First-principles data

Crystal, System, Method, Remark, E_TS relative to the separated reactants [eV]
"hydroxylated m-HfO2(-111) (2.3 terminal OH/nm², 2.3 bridging OH/nm²)", "reaction O-H* + RuO4 → O-RuO3(OH)*, cell footprint 1.31 nm²", rev-vdW-DF2//r2SCAN+rVV10, r2SCAN+rVV10 missed its lab check on barriers; a lower path may exist; the reference surface relaxed to a lower form; the surface rearranged as it relaxed, 0.05